{"compound": "Cu1 Si1 Zr2", "space_group": "P21/m, #11", "method": "r²SCAN", "energy of formation [eV per atom]": -0.61}
{"compound": "Au1 K1 O2 Tl2", "space_group": "Pnnm, #58", "system": "197Au Mössbauer parameters", "method": "r2SCAN+rVV10", "quadrupole splitting (Au) [mm/s]": -5.09, "field gradient Vzz (Au) [×10²¹ V/m²]": -47.8, "field gradient's asymmetry (Au)": 0.16}
{"compound": "double perovskite Ba2MgUO6", "method": "r2SCAN + SOC", "remark": "The undoped crystal's own electrons and holes change the coefficient by 10 μV/K or more up to 10¹⁸ per cm³ at 900 K, and the second set's often at heavier doping and lower temperature too. Those values hang on the gap, and on giving electrons and holes the same relaxation time. r2SCAN usually makes a gap too narrow. HSE06 gives these bands a gap of 3.63 eV; The electrons are so heavy that they may hop rather than move in bands, which the calculation assumes", "undoped Seebeck coefficient (900 K) [μV/K]": 1183}
{"compound": "a-BaO/GaN gate stack", "method": "r²SCAN", "remark": "a learned potential made the glass", "insulator density [g/cm³]": 5.281, "insulator's optical permittivity": 3.736}
{"compound": "film of BiPO4(10-10) on Ca4Sb2O(001)", "method": "r2SCAN+rVV10", "work of separation [J/m²]": 1.22, "interface dipole [eV]": 1.22}
{"compound": "C17H15N3O4S", "space_group": "P-1, #2", "system": "F_O defect, Wyckoff position 2i (0.48, 0.56, 0.74)", "method": "r2SCAN+rVV10 with HSE06 band edges", "transition level above valence band (+1/0) [eV]": 0.50, "transition level below conduction band (0/-1) [eV]": 0.42}
{"compound": "N1 Rh1 Y3", "space_group": "Cmcm, #63", "method": "r²SCAN", "volume [Å³ per atom]": 20.4}
{"compound": "N5 Si3 Y1", "space_group": "P212121, #19", "system": "p-type conduction", "method": "HSE06 + SOC", "highest power factor over relaxation time (600 K) [×10¹⁰ W/(m K² s)]": 14, "highest power factor over relaxation time (900 K) [×10¹⁰ W/(m K² s)]": 15}
{"compound": "fergusonite LuTaO4", "space_group": "C2/c, #15", "method": "r²SCAN", "hole polaron mass [m_e]": 8.3}
{"compound": "Cr2RhPt", "space_group": "I-4m2", "method": "r2SCAN + SOC", "magnetic anisotropy constant [MJ/m³]": 4.49, "magnetic anisotropy energy [meV per magnetic atom]": 0.79}
{"compound": "Au1 O6 Pd1 Pt2", "space_group": "Cmmm, #65", "method": "r²SCAN", "field gradient Vzz (Au) [×10²¹ V/m²]": -25.9, "field gradient's asymmetry (Au)": 0.75, "quadrupole coupling size (Au) [MHz]": 342, "highest NQR line (Au) [MHz]": 186}
{"compound": "film of InGaP2(001) [zincblende (100)] on GaAs(100), fit 2", "method": "r2SCAN+rVV10", "work of separation [J/m²]": 2.50}
{"compound": "Co5 Ir2", "space_group": "C2/m, #12", "method": "r2SCAN + SOC", "orbital moments (spins along [1 0 0.14], Ir) [μB]": 0.122, "orbital moments (spins along b, Ir) [μB]": 0.125}
{"compound": "Ir1 K3 Na1 O6", "space_group": "R-3c, #167", "system": "193Ir Mössbauer parameters", "method": "r²SCAN", "quadrupole splitting (Ir) [mm/s]": -5.15, "field gradient Vzz (Ir) [×10²¹ V/m²]": -33.3, "field gradient's asymmetry (Ir)": 0.07}
{"compound": "B1 F1 O3 Pb2", "space_group": "P63/m, #176", "system": "T/K = 300", "method": "r²SCAN", "median free path (heat carriers) [nm]": 13}
{"compound": "MnCuAu4", "space_group": "C2/m", "method": "r2SCAN + SOC", "magnetic anisotropy constant [MJ/m³]": 0.83, "magnetic anisotropy energy [meV per magnetic atom]": 0.50}
{"compound": "Ba8 Bi1 Sn2", "space_group": "C2/m, #12", "system": "119Sn Mössbauer parameters", "method": "r²SCAN", "quadrupole splitting (Sn) [mm/s]": -0.48, "field gradient Vzz (Sn) [×10²¹ V/m²]": 5.74, "field gradient's asymmetry (Sn)": 0.14}
{"compound": "C3H3InO6", "space_group": "P63", "system": "Cl on O's site, site 6c at 0.02 0.58 0.76", "method": "r2SCAN+rVV10 with HSE06 band edges", "remark": "further charges may be stable", "transition level above valence band (+1/-1) [eV]": 3.78, "transition level below conduction band (+1/-1) [eV]": 3.02}
{"compound": "Ag2IrCl2F4", "space_group": "P-1", "method": "r²SCAN", "sizes of spin moments (with spin-orbit coupling, Ir) [μB]": 0.34}
{"compound": "Y2RuIr", "space_group": "P4/mmm", "system": "193Ir Mössbauer spectrum", "method": "r²SCAN", "quadrupole splitting (Ir) [mm/s]": -1.08, "field gradient Vzz (Ir) [×10²¹ V/m²]": -7.00, "field gradient's asymmetry (Ir)": 0.00}
{"compound": "Ag1 Ca4 Zn1", "space_group": "P4/mmm, #123", "method": "r²SCAN", "states at the Fermi level per eV per atom of its element (Ca 3d)": 0.53, "states at the Fermi level per eV per atom of its element (Ag 4d)": 0.025, "states at the Fermi level per eV per atom of its element (Zn 3d)": 0.006}
{"compound": "La1 O1 Sb1 Zn1", "space_group": "P4/nmm, #129", "system": "Fe_Zn defect", "method": "r2SCAN with HSE06 band edges", "transition level below conduction band (0/-1) [eV]": 0.08}
{"compound": "B3 Bi1 O6", "space_group": "Pca21, #29", "system": "B_i defect", "method": "r2SCAN with HSE06 band edges", "remark": "further charges may be stable", "transition level above valence band (+3/+1) [eV]": 3.14, "transition level below conduction band (+3/+1) [eV]": 2.23, "transition level above valence band (+1/0) [eV]": 4.76, "transition level below conduction band (+1/0) [eV]": 0.61, "transition level above valence band (0/-1) [eV]": 5.30, "transition level below conduction band (0/-1) [eV]": 0.07}
{"compound": "Y11Pt4Ga9", "space_group": "Cmmm", "method": "r²SCAN", "field gradient Vzz (Pt) [×10²¹ V/m²]": 36.5, "field gradient's asymmetry (Pt)": 0.57}